DFT (PBE) run on VSe (P63/mmc) (remark: not the ground state; doubtful) finished: mean Fermi velocity = 2.694 10⁵ m/s
DFT-LDA run on NiAs-type vanadium phosphide (remark: doubtful) finished: mean Fermi velocity = 2.499 10⁵ m/s
DFT (PBE) run on NiAs-type zirconium monotelluride (remark: doubtful) finished: mean Fermi velocity = 3.131 10⁵ m/s
rev-vdW-DF2 run on Zn3La (Pm-3m) (remark: doubtful) finished: mean Fermi velocity = 3.192 10⁵ m/s